formula & space group & method & ΔHf [eV/atom] \\
\hline
Hf3SeS2 & Cmcm & SOGGA11 & -1.5 \\
AgPdP & F-43m & RPA@r2SCAN & 0.0 \\
Hf8Pd & I4/mmm & r2SCAN+SOC & 0.0 \\
BaPt4In & F-43m & r2SCAN+SOC & -0.6 \\
PdNi2Ge4 & R-3m & PBEsol & -0.3 \\
CaAl2S4 (calcium thioaluminate) & P-42m & LDA & -1.4 \\
YIr2Sn & I4/mmm & LDA & -0.6 \\
GeBiF5 & C2/c & PBEsol & -2.2 \\